AlCsSeS in Ama2, uniaxial strain ∥ [001]: -0.5% | DFT-r2SCAN | maximum first-shell bond length around cesium: 4.365 Å | mean transverse strain ε$_{trans}$: 0.130 %
Cs3CuF6 in P-1, at 6 GPa | DFT-HSE06 | maximum first-shell bond length around cesium: 3.245 Å | relative change in volume ΔV/V$_{0}$: -12.44 %